A surface Ru atom (bonded to 3 H and 9 Ru, and to Si of the adsorbate; 0.2 Å above the adsorbate-free surface's top heavy atom) beside intact adsorbed SiF2 on Ru(0001), with a full layer of H in fcc hollows (coverage 0.99 per nm²) was studied in RPBE ΔSCF on r2SCAN+rVV10 geometries (remark: its lab check passed, but had no case like this; a bond of the surface opens), where its Ru 3d5/2 BE (vs. E_F, one-point calibration to experiment) equals 280.03 eV and its Ru 3d5/2 CLS relative to the substrate component equals 0.03 eV. (Al, Ta)-codoped t-HfO2 (P42/nmc) with dopants on 6.25% and 6.25% of cation sites, respectively (ε_xx = ε_yy = 0% referred to the polar phase's (001) plane, this phase's own lowest-energy orientation, one SQS realization, Hf28Al2Ta2O64) was studied in LDA (remark: not checked against measurements; the tetragonal cell is distorted, and is tetragonal only on average), where its calculated electronic band gap (counting any defect levels) equals 3.76 eV. An O atom (neighbours Ga at 1.93 Å (which has 5 O), Ga at 1.95 Å (5 O), In at 2.27 Å (6 O), In at 2.47 Å (6 O)) in amorphous mixed oxide of indium, gallium and zinc in the atomic proportions 3:2:1 (non-defective cell, melt-quench realization 7, spectrum broadened by 1 eV, photon energies calibrated using the experimental ZnO peak) was studied in r2SCAN with a full core hole (remark: such values missed their lab check; a learned potential made the glass), where its oxygen K-edge photoabsorption onset (defined by σ reaching 0.25 Mb) equals 531.84 eV, its center of gravity of the O K-edge absorption from 528 to 548 eV equals 538.59 eV, its O K-edge XAS peak position (1st of 3 peaks) equals 533.7 eV, its O K-edge XAS peak position (peak 2 of 3) equals 538.4 eV and its energy of the 3rd of 3 peaks in the O K-edge XAS spectrum equals 541.8 eV. Within r2SCAN with semicore states, an In atom (bonded to 5 O at 2.03 to 2.32 Å) in In-Ga-O in the amorphous phase (In:Ga at. ratio 1:2) (pristine, quenched model 7) (remark: such values missed their lab check, which had only other elements; a learned potential made the glass) is found to have a ¹¹⁵In quadrupolar coupling constant C_Q of -274 MHz. the reaction Co(acac)2(g) + CH3CH2OH(g) → Co(s) + CH3CHO(g) + 4 C2H4(g) + 2 CO2(g) (acac: acetylacetonate) was studied in RPBE//rev-vdW-DF2 (remark: this method missed its lab check, putting depositions too far uphill), where its electronic energy change of the reaction, ΔE equals 1.46 eV, its reaction free energy at 200 °C with each gas at 1 bar equals -2.71 eV, its reaction free energy at 300 °C with each gas at 1 bar equals -3.48 eV and its reaction free energy at 400 °C with each gas at 1 bar equals -4.25 eV. Within HSE06 ΔSCF on r2SCAN+rVV10 geometries, a C atom (in CH3O3S, which has no bond to the surface; bonded to 3 H and S) of reacted MeSO3H (split into CH3O3S (with no bond to the surface) and H (on N)) on amorphous Si2N2O surface with NH2, OH and NH densities of 1.7, 3.4 and 3.4 nm⁻², respectively (coverage = 0.85/nm2) (remark: not checked against measurements; one small patch, and a learned potential made the glass; the surface is metastable, as it has a lower form; other products may be lower) is found to have a C 1s core-electron binding energy shift (ΔCEBE) from C attached to 3 H and one S in gaseous MsOH of -2.02 eV. cation-codoped polar orthorhombic HfO2 containing Sc (6.25% of cation sites) and W (3.12% of cation sites) (stress-free, single Hf29Sc2WO64 special quasirandom structure, collective polarization reversal through the Pbcm intermediate with oxygen crossing the cation planes) was studied in r²SCAN (remark: not checked against measurements), where its energy barrier for polarization reversal equals 177.8 meV per formula unit, its energy offset of the reversed-polarization state from the starting state, without dopant migration equals 1.7 meV per formula unit and its c-axis spontaneous polarization, half the polarization change on switching equals 70.0 μC/cm². Within HSE06, a Ga vacancy near the interface of pseudomorphic Al0.25Ga0.75N on GaN(0001) (3.6 Å into the GaN from interface 1, the Ga face, (0001), of GaN against Al0.25Ga0.75N, at a site bonded to 4 N) (remark: one site in one model; the defect moves or rebonds away from this site) is found to have an integrated spin density in charge state +4 of 1 μ_B, a R_min(N-N) across the vacancy (charge +4) of 1.43 Å and a highest Hirshfeld atomic spin density, on N, q = +4 of 0.41 μ_B. scission of a ring bond in cyclo[C(CH3)(NCH3)N(CH3)SiH]*, yielding SiHC(CH3)(NCH3)2*, on Ni(111) was studied in harmonic transition-state theory on RPBE//rev-vdW-DF2 (remark: only an estimate, as no saddle converged; further bonds break past the saddle), where its log10 of the forward rate constant in s⁻¹ at 200 °C equals -5.4, its log10 of the forward rate constant in s⁻¹ at 300 °C equals -2.3, its log10 of the forward rate constant in s⁻¹ at 400 °C equals 0.0 and its log10(k_rev/s⁻¹) at 300 °C equals 5.8. an intermediate in the gas-phase formation of RhH(SiCl3)Cl(CO) from RhCl(CO) and SiHCl3 via oxidative addition (S = 1, with both the original and the newly formed bonds) was studied in ωB97X-D3(BJ), where its entropy relative to the separated reactants at 298 K and 1 bar equals -139.2 J/(mol K), its length of the additional Rh-Cl bond between the two reactants equals 2.69 Å, its bond order (Mayer) of the additional Rh···Cl bonding interaction between the reactants equals 0.30, its net Hirshfeld charge on the first reactant moiety equals -0.08 e and its net unpaired spin population on the atoms from the first reactant equals 1.79. An O atom (of a hydroxyl; neighbours In at 2.12 Å (which has 6 O), Ga at 2.17 Å (6 O), In at 2.52 Å (4 O); H at 0.972 Å; 0.97 Å from the defect) at interstitial H (charge -1; as a hydroxyl; nearest metals In at 2.5 Å, Ga at 2.7 Å, In at 2.8 Å, In at 2.8 Å and Ga at 2.9 Å) in In-Ga-O in the amorphous phase (In:Ga at. ratio 2:1) was studied in LAK on r2SCAN geometries (remark: such values missed their lab check; a learned potential made the glass; it may ionize in a larger cell; metals trap two of the electrons, and in HSE06 such forms are almost never as stable as charge +1; includes a lasting rearrangement of the glass), where its ¹⁷O quadrupolar coupling constant C_Q equals -6.66 MHz and its electric-field-gradient (EFG) asymmetry η equals 0.13. Within r2SCAN+rVV10, the band of the skeletal bend at Si bonded to three C and O (mixed with the motion of the slab's own bonds; one mode per cell) at the reacting site after the step O-H* + SiMe3(NMe2) → O-SiMe3* + HNMe2 on Si0.5Ge0.5(100), dimers OH-terminated on Si and H-terminated on Ge, alternating sides along the row (computational cell 1.2 nm² in area) (remark: one random arrangement of the alloy; the product may have lower forms) is found to have a harmonic frequency of 304 1/cm and a vibrational wavenumber in the harmonic approximation with hydrogen exchanged for deuterium of 280 1/cm. Within HSE06, the W interstitial in ordered ZnSe0.25S0.75 [P-43m] (chemically ordered alloy) (remark: a lower state may be missing; spin-orbit coupling matters here, and is left out; less sure for a partly filled d or f shell; a charge may not be stable; the host's gap may be too narrow; this method missed its lab check) is found to have a (+/0) donor level above the valence band of 2.72 eV, a donor ionization energy (+/0) of 0.31 eV, an acceptor ionization energy (0/-) of 2.74 eV and a (0/-) acceptor level below the conduction band of 0.29 eV. Within HSE06, self-trapped holes (a peroxide at charge +2) in amorphous In-Ga oxide (In:Ga = 1:5) (on atoms within a few Å of an O site at the top of the valence band, originally bonded to Ga at 1.85 Å, Ga at 1.90 Å, In at 2.23 Å) (remark: a learned potential made the glass; not checked against measurements, and a related check on crystals missed; one site in one model) is found to have a (2+/0) transition level below the conduction band of 2.26 eV and a (2+/0) transition level above the valence band of 1.01 eV. an intermediate of the gas-phase ligand exchange NiCp(NO) + AlCl3 → NiCl(NO) + AlCpCl2 (singlet state, after bond formation but before bond cleavage) was studied in ωB97M-V//ωB97X-D3(BJ) (remark: not checked against measurements; spin-contaminated), where its H_rel (298 K, separated reactants as zero) equals -42.6 kJ mol⁻¹. Within r²SCAN, Be diffusion via vacancies in tungsten carbide [P-6m2] (W-site species + V_W pair, chemical-potential range cut off by elemental precipitation or spontaneous vacancies, stability against other compounds not imposed) (remark: this method missed its lab check; may not be converged with the cell's size; diffusion in real samples may be far faster) is found to have a diffusion activation energy at the equilibrium vacancy concentration under W-rich conditions of 8.79 eV and a diffusion activation energy at the equilibrium vacancy concentration under C-rich conditions of 8.32 eV. Within r2SCAN+rVV10//rev-vdW-DF2, SiH3SiH2 adsorbed on Si-terminated IrSi(011) (axes b < a < c) precovered with 2.5 CH2CHCH2 per nm² (1.57 nm² cell) (remark: the same calculation in rev-vdW-DF2 missed its lab check on clean surfaces; an adsorbate has partly split) is found to have a ΔΔE_ads vs. clean surface (positive = weaker binding) of 0.59 eV. Within r²SCAN, an O atom (bonded to 2 Ga and 1 Zn; 3.00 Å from the defect) at an O vacancy (charge +2; the missing O was bonded to 1 Ga and 2 Zn; nearest metals Zn at 2.1 Å, Zn at 2.1 Å, Ga at 2.5 Å, Zn at 2.9 Å and Zn at 3.3 Å) in Ga-Zn-O in the amorphous phase (Ga:Zn at. ratio 1:2) (remark: such values missed their lab check; a learned potential made the glass; includes a lasting rearrangement of the glass) is found to have a ¹⁷O quadrupolar coupling constant C_Q of 5.62 MHz and an electric-field-gradient (EFG) asymmetry η of 0.08. Within HSE06 on r2SCAN geometries, substitutional Be on the Al site at the Al core of the undissociated 60° dislocation in aluminum arsenide [F-43m] (Burgers vector 1/2⟨110⟩, line along ⟨110⟩, glide plane (111), core structure: glide set, with a 5/7 ring and a single period, one defect per 16.1 Å of line) (remark: not checked against measurements) is found to have a ground-state charge of the core-segregated defect with E_F at the middle of the band gap of -1 e and a most stable charge state in the bulk with the Fermi level at mid-gap of -1 e. the CH3CH + O → CH3C + OH reaction with all species adsorbed on Rh(100) was studied in rev-vdW-DF2 (remark: this method missed its lab check), where its activation energy E_a (reference: reactants adsorbed separately) equals 0.64 eV. a normal Al-O bond in the near-interface region of the Al2O3/4H-SiC(0001) stack (1.3 Å into the amorphous Al2O3 from interface 1, the Si face, (0001), of 4H-SiC against Al2O3, total charge 0, reaction: among the atoms of Al-O + HF, a step that breaks O-H and forms O-H) was studied in HISS (remark: one path at one site in one model; not checked against measurements), where its initial-state energy, E_IS, with the lone neutral site and HF in the gas phase as the energy zero equals -0.77 eV and its E_FS relative to neutral site + HF(g) equals -0.38 eV. Within DD-RSH-CAM, a Bi-for-Mg substitution in ordered Mg0.125Zn0.875Se [F-43m] (chemically ordered alloy) (remark: a further charge may be stable) is found to have a maximum stable charge state, q_max of 1 e and a lowest thermodynamically stable charge state of 0.00 e. hydrogen interstitial (H_i) in a-In-Ga-Zn-O with In:Ga:Zn = 5:1:3 (averaged over samples, E_F at the CBM, relative to ½H2) was studied in HISS (remark: a learned potential made the glass; the activation energy is too high, to judge by measurements), where its sum of the lowest formation energy and the long-range migration barrier, charge +1 equals 0.32 eV. W_1 on Pt(100) was studied in RPBE (remark: the same calculation in r2SCAN+rVV10 missed its lab check on barriers; the adatom is metastable, as it's lower once it enters or rearranges the surface; it may sink or react before it hops), where its activation energy for adatom hopping along the easiest direction equals 2.216 eV and its surface exchange barrier equals 0.008 eV.